Computed values

According to r²SCAN, Sn₂Ca₃GeTe₆ (P1) has a mixing energy relative to CaGeTe₂ and CaSnTe₂ in the Pm structure of 0.571 meV per atom.